Crystal  Space group  Case  Theory  Remark  Result
CdInSSb  R3m, #160  Cu-on-Cd substitution (CuCd), 1-in-7 replacement  r²SCAN+D3(BJ)-ATM+SOC  -  theoretical energy gap between occupied and unoccupied states 0.000 eV
indium gallium antimonide (In₂Ga₅Sb₇)  I-4m2, #119  Zn-on-Ga substitution (ZnGa) (site 1 of 3), 1-in-10 replacement  r²SCAN+rVV10  -  theoretical energy gap between occupied and unoccupied states 0.000 eV
ZrFeZn4  F-43m  Cr substituting for Fe, 1 in 4  optPBE-vdW  -  theoretical energy gap between occupied and unoccupied states 0.000 eV
NaVO2F2  P21  Pb substituting for Na, 1 in 4  DD-RSH-CAM  doubtful  theoretical energy gap between occupied and unoccupied states 0.000 eV
Ag3VS3Se  R3m  neutral V interstitial, 32-atom cell  DD-RSH-CAM  -  theoretical energy gap between occupied and unoccupied states 1.484 eV; total spin magnetic moment of the cell 5 μB; largest on-site spin moment 2.525 μB
stannite Cu₂S₄SiZn  I-42m, #121  Sb-on-S substitution (SbS), 1-in-16 replacement  HSE06  -  theoretical energy gap between occupied and unoccupied states 0.000 eV
Ge₅Se₃Sn₂Te₄  P1, #1  neutral Te on the Sn site (TeSn) (next to 1 Se and 5 Te), 28 atoms/cell  r²SCAN  -  theoretical energy gap between occupied and unoccupied states 0.000 eV
CaCl₆CsSb  P312, #149  neutral Cl vacancy (VCl), 27 atoms/cell  PBEsol  -  theoretical energy gap between occupied and unoccupied states 0.812 eV
mercury tin sulfide (HgSnS)  P-1, #2  neutral Hg on the Sn site (HgSn), 36 atoms/cell  HSE06  -  theoretical energy gap between occupied and unoccupied states 0.000 eV
As₃In₆P₂Sb  Pmm2, #25  -  PBEsol+D3(BJ)  -  theoretical energy gap between occupied and unoccupied states 0.000 eV
CdHg5Te6  P1  neutral H interstitial, 24-atom cell  PBEsol  -  theoretical energy gap between occupied and unoccupied states 0.000 eV
As₄In₇P₂Sb  R3m, #160  neutral In vacancy (VIn) (site 1 of 7), 42 atoms/cell  HISS  doubtful: the moment doesn't fit the electron count, so bands are partly filled on this k-mesh  theoretical energy gap between occupied and unoccupied states 0.000 eV; total spin magnetic moment of the cell 2 μB; largest on-site spin moment 0.520 μB
Ge₅Si₂Sn₅  P3m1, #156  As-on-Ge substitution (AsGe) (site 1 of 5), 1-in-15 replacement  LDA  -  theoretical energy gap between occupied and unoccupied states 0.000 eV
As₂Ga₃P  C222, #21  neutral As vacancy (VAs) (site 1 of 3), 24 atoms/cell  r²SCAN+D3(BJ)-ATM  -  theoretical energy gap between occupied and unoccupied states 0.000 eV
stannite Cu2ZnSiTe4  I-42m  -  vdW-DF3-opt2  -  theoretical energy gap between occupied and unoccupied states 0.195 eV
BaClO₃V  Pnma, #62  F-on-O substitution (F_O) (2-fold site), 1-in-24 replacement  vdW-DF-C09  -  theoretical energy gap between occupied and unoccupied states 0.029 eV
InN  F-43m  -  optB88-vdW  -  theoretical energy gap between occupied and unoccupied states 0.000 eV
Al₈As₃PSb₄  Pm, #6  neutral Al vacancy (VAl) (site 5 of 8), 32 atoms/cell  PBEsol  -  theoretical energy gap between occupied and unoccupied states 0.000 eV
indium gallium antimonide (InGa₅Sb₆)  R3, #146  neutral In on the Ga site (InGa) (site 2 of 3), 24 atoms/cell  HSEsol+SOC  -  theoretical energy gap between occupied and unoccupied states 0.116 eV
copper nitride (Cu₃N)  Pm-3m, #221  Nb-on-Cu substitution (NbCu), 1-in-24 replacement  PBEsol  -  theoretical energy gap between occupied and unoccupied states 0.000 eV
Ga₄S₃Se  C2/m, #12  Pb-on-Ga substitution (PbGa) (site 4 of 4), 1-in-24 replacement  HLE16  -  theoretical energy gap between occupied and unoccupied states 0.734 eV
Hf3Ti2S10  -  Cl substituting for S (site 3 of 5) in a sheet, 1 in 20  PBEsol  -  theoretical energy gap between occupied and unoccupied states 0.000 eV
strontium lanthanum indium telluride (Sr₂LaInTe₄)  P2/m, #10  Sb-on-Te substitution (SbTe) (next to 2 In, 1 La and 3 Sr), 1-in-16 replacement  SG4  -  theoretical energy gap between occupied and unoccupied states 0.000 eV
vanadium molybdenum chromium oxide (VMo₂CrO₆)  R3, #146  W-on-Cr substitution (W_Cr), 1-in-4 replacement  AM05  -  theoretical energy gap between occupied and unoccupied states 0.000 eV
HgS₃SeZn₃  P3m1, #156  Ag-on-Hg substitution (AgHg) (next to 4 S), doped with 12.5% silver  HSE06  -  theoretical energy gap between occupied and unoccupied states 0.000 eV
indium gallium nitride (In₃GaN₄)  P-4m2, #115  neutral In vacancy (VIn) (site 2 of 2), 32 atoms/cell  r²SCAN  -  theoretical energy gap between occupied and unoccupied states 0.000 eV
SrSm2Al2O7  I4/mmm  N substituting for O (site 3 of 3), 14.3% N  LDA+U  -  theoretical energy gap between occupied and unoccupied states 0.000 eV
rubidium magnesium manganese fluoride (Rb₂MgMnF₆)  P4/mmm, #123  neutral Mn self-interstitial (Mnᵢ), 30 atoms/cell  DD-r²SCANH  not the ground state  theoretical energy gap between occupied and unoccupied states 3.268 eV; total spin magnetic moment of the cell 18 μB; largest on-site spin moment 4.685 μB
FrCuCl3  C2/c  -  HSE06  -  theoretical energy gap between occupied and unoccupied states 2.769 eV; largest on-site spin moment 0.661 μB
AsIn₄PSb₂  Amm2, #38  Te-on-As substitution (TeAs), 1-in-4 replacement  r²SCAN  -  theoretical energy gap between occupied and unoccupied states 0.000 eV
O₂Si  P1, #1  Nb-on-Si substitution (NbSi) (site 2 of 4), doped with 12.5% niobium  DD-RSH-CAM  -  theoretical energy gap between occupied and unoccupied states 6.820 eV; total spin magnetic moment of the cell 1 μB
chalcopyrite As₂SnZn  -  Au-on-Zn substitution (AuZn), 1-in-8 replacement  PBEsol  -  theoretical energy gap between occupied and unoccupied states 0.000 eV